* bare Cu(111), reaction Ru(tmm)(CO)3 → Ru(CO)3* + tmm* (Ru(tmm)(CO)3 = tricarbonyl(trimethylenemethane)ruthenium) at a full inhibitor layer of butanoic acid (bound by nPrCOOH → C4H7O2* + ½ H2; 6.1 per nm²), less one molecule per cell,, 1.48 nm² cell: r2SCAN+rVV10 (remark: not checked against measurements; an unconfirmed saddle; the inhibitors move aside, over an unknown barrier) ΔE_TS (vs. separated reactants) 1.58 eV, activation energy from the adsorbed state 2.08 eV, ΔE_TS, inhibited minus uninhibited surface, each at its best site 2.12 eV
* methylated amorphous SiO2 (a model of SiOCH), with 2.8 Si-CH3 and 1.4 OH per nm², carrying the product of O-H* + Ru(EtCp)(NC4H4) → O-Ru(EtCp)* + pyrrole, H2 adsorbed, 1.45 nm² cell: r2SCAN+rVV10 (remark: one patch of a glass that a learned potential made; the reference surface relaxed to a lower form; the slab may have a lower form) Δμ_z of the cell on adsorption, with z along the outward normal and positive meaning positive end outward -0.02 e Å, zero-point energy correction to the adsorption energy 0.15 eV, harmonic ΔS of adsorption at 250 °C and 1 bar -120 J/(mol K)
* amorphous HfO2 with 6.7 OH per nm², reaction O-H* + LaCp3 → O-La(C5H5)2* + CpH (LaCp3 = tris(cyclopentadienyl)lanthanum), 1.19 nm² cell, gas at 10 Pa: transition-state theory on rev-vdW-DF2//r2SCAN+rVV10 (remark: this method missed its lab check on sticking probabilities; one patch of a glass that a learned potential made) E_a(from adsorbed state, 250 °C) in the Arrhenius rate law 0.32 eV, log10 of the rate constant from the adsorbed state in s⁻¹ at 250 °C 9.6, log10(k_rev/s⁻¹) at 250 °C 6.4, log10 γ (γ = reaction probability per collision) at 250 °C 0.0
* TiN(111), with a full layer of O in the places of the next N, and H on one O in three, carrying the product of O-H* + Ru(dmbd)(CO)3 → O-Ru(CO)3(dmbd·H)*, reaction Ru(CO)3(dmbd·H)* + H2 → RuH(CO)3* + dmbd·H2, 0.93 nm² of surface per supercell: RPBE//r2SCAN+rVV10 (remark: not checked against measurements; the reference surface relaxed to a lower form) overall reaction energy, separated reactants to separated products -0.06 eV
* a-Si3N4 surface bearing 4.3 NH2 groups and 4.3 NH groups per nm², bis(ethylcyclopentadienyl)ruthenium adsorbed on a full inhibitor layer of pinacolborane (bound by HBpin + H* → BC6H12O2* + H2; 1.7 per nm²), less one molecule per cell,, 1.16 nm² of surface per supercell: transition-state theory on rev-vdW-DF2//r2SCAN+rVV10 (remark: not checked against measurements; one patch of a glass that a learned potential made; the slab has a lower form; with estimated vibrations) Arrhenius desorption activation energy of the intact molecule at 250 °C 0.93 eV, log10[k_des,mol (s⁻¹)] at 150 °C 7.1, log10[k_des,mol (s⁻¹)] at 250 °C 9.2, log10[k_des,mol (s⁻¹)] at 350 °C 10.7
* amorphous MoO3, OH coverage 4.1 nm⁻² (native MoOx model), reaction Ru(EtCp)2 → C14H17Ru* + H* (by C-H scission; Ru(EtCp)2 = bis(ethylcyclopentadienyl)ruthenium) at a full inhibitor layer of bis(dimethylamino)dimethylsilane (bound by SiMe2(NMe2)2 + H* → SiC4H12N* + C2H7N; 2.0 per nm²), less one molecule per cell,, lateral cell area 1.46 nm², under 10 Pa of gas: transition-state theory on r2SCAN+rVV10 (remark: not checked against measurements; from a constrained structure, not a true saddle; one patch of a glass that a learned potential made; the adsorbed precursor is ionized, so this holds only at about one per cell; with estimated vibrations) E_a(from adsorbed state, 250 °C) in the Arrhenius rate law 1.14 eV, log10 of the prefactor of the reaction from the adsorbed state in s⁻¹ at 250 °C 13.6, log10 of the rate constant from the adsorbed state in s⁻¹ at 250 °C 2.6, log10 of the forward rate per site in s⁻¹ at 250 °C, ignoring the reverse reaction -2.7
* wurtzite CoO(0001) with 5.7 bridging OH per nm² (a model of native cobalt oxide), reaction Ru(tmm)(CO)3 → Ru(tmm)(CO)2* + CO (Ru(tmm)(CO)3 = tricarbonyl(trimethylenemethane)ruthenium) at a full inhibitor layer of butanethiol (bound by BuSH + OH* → C4H9S* + H2O; 5.7 per nm²), 1.40 nm² of surface per supercell: optB88-vdW//r2SCAN+rVV10 (remark: not checked against measurements; a structure isn't fully relaxed; from a constrained structure, not a true saddle; this method nearly closes the oxide's gap) ΔE_TS (vs. separated reactants) 7.18 eV, activation energy from the adsorbed state 7.68 eV, ΔE_TS, inhibited minus uninhibited surface, each at its best site 6.55 eV
* amorphous WO3 slab with a surface OH density of 4.1 per nm², modeling the native oxide on tungsten, MoO2Cl2 adsorbed on a full inhibitor layer of butylphosphonic acid (bound by BuPO3H2 + OH* → PC4H10O3* + H2O; 1.4 per nm²), less one molecule per cell,, lateral cell area 1.46 nm², under 10 Pa of gas: transition-state theory on rev-vdW-DF2//r2SCAN+rVV10 (remark: not checked against measurements; one patch of a glass that a learned potential made; with estimated vibrations) log10 θ_eq of the intact molecule at 400 °C, neglecting reactions -8.7